Simulation summary

ordered In0.25Al0.625Ga0.125 (#69) / DFT (PBE) / average nearest-neighbor distance around Ga (CN = 11): 2.943 Å